- single Si adatom on uncoated TiC(100): r2SCAN+rVV10 closest C separation at the energetically most favourable adsorption site 1.78 angstrom, height above the topmost atom of the clean surface at the most stable adsorption site 1.79 angstrom, q_Bader at the most stable adsorption site 0.80 e, adatom local spin magnetic moment, magnitude, by Hirshfeld analysis at the energetically most favorable site 0.00 Bohr magnetons
- the gas-phase ligand exchange Mo((CH3)3CN)2Cl2 + Si2H6 → MoH((CH3)3CN)2Cl + SiH3SiH2Cl: transition-state theory with Eckart tunneling on ωB97M-V//ωB97X-D3(BJ) (remark: not checked against measurements) log10 of the ratio of reaction rate to collision rate at 100 °C in the high-pressure limit -17.3, log10 of the ratio of reaction rate to collision rate at 200 °C in the high-pressure limit -14.9, log10 of the ratio of reaction rate to collision rate at 300 °C in the high-pressure limit -13.4, log10 of the ratio of reaction rate to collision rate at 400 °C in the high-pressure limit -12.2
- β-Si₃N₄(0001) (NH₂: 6.0 nm⁻², NH: 6.0 nm⁻²), etch step (*N)TiF3 + HCl(g) → *NH + TiClF3(g) (HCl breaking the last Ti-N back bond; once the site has reacted with 2 HF; Ti in place of the reacting Si atom; the site also has a dative bond to *NH; the site also has a dative bond to *NH2), cell area 1.50 nm²: transition-state theory on HSE06-D3(BJ)//r2SCAN+rVV10 (remark: r2SCAN+rVV10 missed its lab check on barriers; a higher saddle may lie on the way; a lower path may exist; a proton is already shared or passed in the adsorbed state; the reference surface relaxed to a lower form) log10 k (k in s⁻¹, reaction from the adsorbed state, 25 °C) -57.4, log10 k (k in s⁻¹, reaction from the adsorbed state, 250 °C) -26.9, log10 k (k in s⁻¹, reaction from the adsorbed state, 600 °C) -10.7
- reaction Ru(CH2CHCHCH2)(PhEt)* → Ru(CH2CHCHCH)(PhEt)* + H* on Ru(0001) precovered with 1.3 PhEt per nm², 1.59 nm² cell, PhEt: ethylbenzene: harmonic transition-state theory on r2SCAN+rVV10//rev-vdW-DF2 (remark: the same calculation in rev-vdW-DF2 missed its lab check on clean surfaces' barriers; an adsorbate's ring lies on the surface, and has nearly left its metal; may be too fast, as any rise to the separated fragments isn't counted) log10 of the forward rate coefficient in s⁻¹ at 200 °C 11.5, log10 of the forward rate coefficient in s⁻¹ at 300 °C 11.6, log10 of the forward rate coefficient in s⁻¹ at 400 °C 11.7
- aqueous conversion of [MoO(C6H4O2)(C6H5O2)2] (distorted octahedral, singlet, ligand bound by 4 phenolic O and 1 phenolic OH, protonated at coordinated phenolic O and phenolic O) to [MoO(C6H4O2)(C6H5O2)(C6H6O2)(OH)] (octahedral, singlet, ligand bound by 3 phenolic O and 1 phenolic OH, protonated at coordinated phenolic O and phenolic O ×2), balanced by liquid water; ligand, in any protonation state: catecholate: PBE0-D3(BJ)/SMD//B3LYP-D4 with no outer waters (remark: not checked against measurements) standard ΔG at 25 °C 28.1 kJ/mol
- initially bare tetragonal SrTiO3(001), SrO-ended, after adsorbing 9.9 HBr per nm², reaction HBr(g) → HBr(surface, split or whole), 1.21 nm² cell: RPBE//r2SCAN+rVV10 (remark: not checked against measurements; a lower structure may exist; a rebuilt layer, which a real surface needn't reach) average reaction energy from zero to this coverage -1.43 eV, ΔE_r averaged over the coverage interval starting at 7.4 nm⁻² and ending at this coverage -0.97 eV
- amorphous 3:1:2 indium-gallium-zinc oxide, O atom (bonded to 3 In and 1 Zn; to 4 In and 1 Zn without the defect; 3.67 Å from the defect) at interstitial H (charge +1; as a hydroxyl; nearest metals Ga at 2.3 Å, In at 2.7 Å, In at 2.7 Å, In at 2.9 Å and In at 2.9 Å): DFT-r2SCAN (remark: such values missed their lab check; a learned potential made the glass; includes a lasting rearrangement of the glass) ¹⁷O C_Q 2.51 MHz, EFG asymmetry parameter η 0.47
- ZnO:V (P63mc, [V] = 1.2×10²¹ cm⁻³, 2.78% of Zn sites), neutral dopants on a regular lattice, r2SCAN cell of the dopant-free crystal, SOC off: LAK on r2SCAN geometries (remark: not checked against measurements) magnetic moment per impurity atom 2.03 Bohr magnetons, V magnetic moment 1.84 Bohr magnetons, magnetic moment on the atoms neighboring V 0.03 Bohr magnetons